Calculated properties

InGaZnO4 (amorphous, low density, 5.53 g/cm³), Zn atom (bonded to 4 O at 1.92 to 2.04 Å), sample 7, generated by quenching, no defect introduced by r²SCAN (remark: such values missed their lab check; a learned potential made the glass) → ⁶⁷Zn quadrupolar coupling constant C_Q -8.8 MHz, ηQ 0.89